{"compound": "dissociation of adsorbed CF2O into adsorbed CFO and F on Ir(100)", "method": "RPBE//rev-vdW-DF2", "remark": "the reactant is unbound in this method, so this means little", "E_TS − E_IS, with the adsorbed reactant as initial state [eV]": 0.10}
{"compound": "aqueous-phase intermediate in acid hydrolysis of the Ge-Si bond of cluster Ge(SiH3)3-SiH3 (SiGe model) with H3O⁺", "system": "3 further explicit waters, etchant at 1 mol/L, dissociative path; at this point: with the bond broken and nothing in its place", "method": "ωB97M-V/SMD//B3LYP-D4", "Wiberg index of the scissile Ge–Si bond to the leaving group": 0.17, "intrinsic atomic orbital (IAO) charge on the Ge center [e]": 0.12, "IAO charge on the leaving Si [e]": 0.76}
{"compound": "rutile germanium dioxide", "space_group": "No. 136", "system": "diffusion of the W_Ge-Va_Ge complex, path: the lowest for long-range travel along one line, charge -2", "method": "DFT (r2SCAN)", "remark": "not checked against measurements", "activation energy for migration [eV]": 4.62, "pressure derivative of the migration barrier, dE_m/dP [Å3]": 7.7, "slope of migration energy vs. tensile biaxial strain in the (001) plane [meV/%]": -136, "strain sensitivity of the diffusion (migration) barrier, ∂E_m/∂ε, uniaxial stress along [100], tension positive [meV/%]": -36}
{"compound": "amorphous In-Zn mixed oxide with a molar In-to-Zn ratio of 1:2", "system": "O atom (of a hydroxyl; neighbours Zn at 2.05 Å (which has 4 O), Zn at 2.12 Å (4 O), In at 2.25 Å (6 O); H at 0.971 Å; 0.97 Å from the defect) at interstitial H (charge +1; as a hydroxyl; nearest metals Zn at 2.4 Å, Zn at 2.5 Å, In at 2.7 Å, In at 2.7 Å and Zn at 3.0 Å)", "method": "LAK ΔSCF on r²SCAN geometries", "remark": "a learned potential made the glass; without the cell's charged background, about 0.2 eV higher per unit of positive charge", "O 1s core-level binding energy shift relative to the O average in the defect-free film [eV]": 2.24}
{"compound": "CoCl2* → CoCl* + Cl* on Al/Co-terminated CoAl(110) with 5.5 preadsorbed C2H5 per nm²", "system": "0.91 nm² cell", "method": "RPBE//rev-vdW-DF2", "remark": "the layer rearranges into a higher form than its reference, and a lower one may exist; the saddle has no imaginary mode on a rigid slab; the search may have missed a lower arrangement of the layer; the top lies below the separated reactants or products", "E_TS − E_IS, with the adsorbed reactant as initial state [eV]": -0.16}
{"compound": "wurtzite GaN", "space_group": "P63mc", "system": "B on Ga's site next to interstitial N, charge 0, Cs symmetry, atom: the defect's B, with 4 N as neighbours", "method": "DFT (r2SCAN)", "Einstein frequency along the stiffest axis (all other atoms fixed) [cm⁻¹]": 891, "Einstein wavenumber along the intermediate principal axis (all other atoms fixed) [cm⁻¹]": 636, "lowest vibrational wavenumber from the single-atom partial Hessian (all other atoms frozen) [cm⁻¹]": 607}
{"compound": "bond-breaking step that turns adsorbed SiHF into adsorbed SiH plus fluorine adatom on Si/Ti-terminated Ti5Si3(0001)", "method": "rev-vdW-DF2", "remark": "not checked against measurements; the program warned about an electronic state", "reaction energy relative to isolated adsorbed species, without coadsorbate interactions [eV]": -0.95}
{"compound": "reaction Rh(cod)(Cp)* → Rh(Cp)* + cod* on Rh(111) precovered with 5.1 H per nm²", "system": "1.57 nm² cell, cod: 1,5-cyclooctadiene", "method": "r²SCAN+rVV10//rev-vdW-DF2", "remark": "the same calculation in rev-vdW-DF2 missed its lab check on clean surfaces' barriers; DFT didn't follow the whole path; the slab's lower magnetic state isn't used; the clean surface's value is doubtful", "ΔΔE_TS (covered − clean, each vs. gas phase) [eV]": -0.05}
{"compound": "diamond cubic silicon", "space_group": "No. 227", "system": "defect pair of Bi at a substitutional site and C at an interstitial site, net spin 1 μB at charge 0 and 0 μB at charge -1", "method": "hybrid DFT (HSE06)", "remark": "such values missed their lab check", "PL band width W(0 K) for electron capture by the 0 state [eV]": 0.12, "full width at half maximum of the emission band at 0 K for hole capture at charge -1 [eV]": 0.12}
{"compound": "zinc-blende InP", "space_group": "F-43m", "system": "Cl on P's site, neutral, Cl relaxed off the site, like an interstitial beside a vacancy, 1e20 defects/cm³", "method": "PBEsol (partly with r²SCAN force constants) + T-matrix and Boltzmann transport", "remark": "the same calculation in r2SCAN missed its lab check; rough, as an atom is too loosely held to be harmonic", "lattice thermal conductivity at 300 K with defect scattering from the mass difference only [W/m·K]": 50.9, "κ_lat at 300 K with the defect modeled as a pure force-constant perturbation [W/m·K]": 11.7}
{"compound": "zinc-blende gallium arsenide", "space_group": "No. 216", "system": "defect pair of O replacing As and a vacant As site, net spin 0 μB at charge 0 and 1 μB at charge -1", "method": "DFT (r2SCAN)", "remark": "one charge is never the lowest (negative U); the same atoms are lower as another defect; such values missed their lab check", "structural relaxation energy of the q = 0 state from the atomic positions of the q = -1 state [eV]": 0.32, "Huang–Rhys factor for lattice relaxation after the charge-state change -1 → 0, evaluated in charge state 0": 25, "effective phonon energy ħΩ in charge state 0, along the 0/-1 configuration coordinate [meV]": 12, "structural relaxation energy of the q = -1 state from the atomic positions of the q = 0 state [eV]": 0.30, "Huang–Rhys factor for lattice relaxation after the charge-state change 0 → -1, evaluated in charge state -1": 23, "effective phonon energy ħΩ in charge state -1, along the 0/-1 configuration coordinate [meV]": 13}
{"compound": "titanium diboride", "space_group": "No. 191", "system": "vacancy-assisted Zr migration, on Ti's site, paired with a vacancy of Ti", "method": "RPBE on r²SCAN geometries", "remark": "the same calculation in r2SCAN missed its lab check; may not be converged with the cell's size", "activation energy of diffusion at a fixed vacancy concentration [eV]": 6.12}
{"compound": "the reaction HI* + O* → OH* + I* on Si-terminated ZrSi2(021) (axes c < a < b)", "method": "rev-vdW-DF2", "remark": "this method missed its lab check", "activation barrier with respect to the separately adsorbed reactants [eV]": 0.25}
{"compound": "non-crystalline In–Ga–Zn oxide with [In]:[Ga]:[Zn] = 2:1:2", "system": "Zn atom (neighbours O at 1.90, 2.01 and 2.03 Å; H at 1.57 Å; nearest metal Zn at 2.79 Å; 1.57 Å from the defect) at an O vacancy with one H 3.2 Å away (charge -1; as H on metal; the missing O was bonded to 1 In, 1 Ga and 2 Zn; the metals nearest to the vacant site are Ga at 1.5 Å, In at 1.9 Å, Zn at 2.2 Å, In at 3.0 Å and In at 3.6 Å)", "method": "DFT (r2SCAN)", "remark": "such values missed their lab check; a learned potential made the glass; metals trap two of the electrons, and in HSE06 such forms are almost never as stable as charge +1", "QCC C_Q for Zn-67 [MHz]": 29.4, "asymmetry parameter of the nuclear quadrupole interaction": 0.15}
{"compound": "amorphous In-Zn mixed oxide with a molar In-to-Zn ratio of 2:1", "system": "In atom (bonded to 5 O at 2.11 to 2.30 Å), defect-free, quenched sample 3", "method": "DFT (r2SCAN)", "remark": "such values missed their lab check, which had only other elements; a learned potential made the glass", "indium-115 quadrupolar coupling C_Q [MHz]": -67, "asymmetry parameter of the nuclear quadrupole interaction": 0.80}
{"compound": "amorphous Ga-Zn mixed oxide with a molar Ga-to-Zn ratio of 5:1", "system": "O atom (bonded to 2 Ga and 1 Zn; 3.78 Å from the defect) at interstitial H (charge -1; as H on metal; nearest metals Ga at 1.6 Å, Ga at 2.7 Å, Ga at 3.2 Å, Ga at 3.2 Å and Zn at 3.4 Å)", "method": "LAK on r²SCAN geometries", "remark": "such values missed their lab check; a learned potential made the glass; usually not the lowest form at this charge; includes a lasting rearrangement of the glass", "¹⁷O NMR quadrupolar coupling parameter C_Q [MHz]": 4.41}
{"compound": "gas-phase dissociative ionization e⁻ + ReO(NMe2) → ReO + NMe2⁺ (rearranged) + 2 e⁻", "method": "r²SCAN-D4//ωB97X-D3(BJ)", "remark": "not checked against measurements; a ground state's spin is unsure; lacks the spin-orbit correction", "thermochemical reaction threshold ΔE(0 K) [eV]": 10.01}
{"compound": "hydroxyl-terminated α-Al2O3(0001) (15.3 μ-OH/nm²)", "system": "band of the umbrella of CH3 bonded to Si (2 modes per cell) at the reacting site before the step O-H* + O-SiMe2(NMe2)* → (O)2SiMe2* + HNMe2 (earlier: SiMe2(NMe2)2 binds at O-H and loses NMe2 as HNMe2), 1.4 nm² cell", "method": "rev-vdW-DF2", "remark": "not checked against measurements", "out-of-plane IR intensity per cell [km/mol]": 17}
{"compound": "an O vacancy in amorphous In-Al oxide (In:Al = 2:1)", "system": "mean over 4 sites with 4 In around the O site", "method": "hybrid DFT (HSE06)", "remark": "a learned potential made the glass; not checked against measurements", "lowest single-hop migration barrier of the vacancy in charge state +2 [eV]": 0.54}
{"compound": "Ti3AlC(001)/a-HfO2/Ti3AlC(001) MIM structure", "system": "O atom (bonded to 4 Hf at 2.03 to 2.81 Å; 3.4 Å from the defect's centre; 4.5 Å into the amorphous HfO2 from the electrode's outer plane) at N on O's site (1.6 Å into the amorphous HfO2 from the electrode's outer plane) in a stack", "method": "LAK ΔSCF on r²SCAN geometries", "remark": "atoms' shifts narrowly missed their lab check; one small model of the interface; the stack's own moments are left out; the shift's zero is unsure by a few tenths of an eV", "O 1s core-level shift (CLS) referenced to the average binding energy 3 to 5.5 Å from the metal in amorphous HfO2 with the defect absent [eV]": -0.52}
{"compound": "clean Mo(110) surface", "system": "C atom (bonded to H and 2 C, and to 2 Mo of the surface; C-C 1.52 Å, C-surface Mo 2.36 to 2.41 Å) of intact adsorbed CoCp2, coverage 0.89 per nm²", "method": "PBEsol ΔSCF on r²SCAN+rVV10 geometries", "remark": "not checked against measurements; partly dissociated, with a bond stretched by over 18%", "C 1s BE shift from C with 4 bonded H neighbors in CH4 vapor (WF of the adsorbate-free surface added) [eV]": -1.51}
{"compound": "the gas-phase ligand exchange Hf(N(CH3)2)3Cp + Zn(C2H5)2 → Hf(N(CH3)2)2(C2H5)Cp + Zn(N(CH3)2)(C2H5)", "method": "collision-limit rate theory on r²SCAN-D4//ωB97X-D3(BJ)", "remark": "not checked against measurements; no saddle was found, and the real rate may be far lower; one step's saddle wasn't found in DFT", "log10 of an upper limit on the rate constant (cm³ molecule⁻¹ s⁻¹) at 100 °C in the high-pressure limit": -18.4, "log10 of an upper limit on the rate constant (cm³ molecule⁻¹ s⁻¹) at 200 °C in the high-pressure limit": -16.4, "log10 of an upper limit on the rate constant (cm³ molecule⁻¹ s⁻¹) at 300 °C in the high-pressure limit": -15.1, "log10 of an upper limit on the rate constant (cm³ molecule⁻¹ s⁻¹) at 400 °C in the high-pressure limit": -14.2}
{"compound": "non-crystalline In–Ga–Zn oxide with [In]:[Ga]:[Zn] = 1:4:1", "system": "Ga atom (bonded to 4 O; 3.22 Å from the defect) at interstitial H (charge +1; as a hydroxyl; nearest metals Ga at 2.3 Å, In at 2.8 Å, Ga at 3.0 Å, Zn at 3.1 Å and Ga at 3.2 Å)", "method": "LAK on r²SCAN geometries", "remark": "such values missed their lab check; a learned potential made the glass; includes a lasting rearrangement of the glass", "C_Q(⁷¹Ga) [MHz]": 8.9}
{"compound": "substrate-free Hf0.5Zr0.5O2 film 6 cation layers thick, cut parallel to the (-111) plane of the monoclinic P21/c crystal", "system": "Hf and Zr in alternate planes, bare, doped with 1 Ca for Hf and 1 O vacancy per 44 Å² cell, dopants in the outermost cation layer", "method": "LDA on r²SCAN+rVV10 geometries", "remark": "the same calculation in r2SCAN+rVV10 missed its lab check", "energy change on moving Ca from the film's middle to the site, negative if favorable [eV per Ca]": -2.144}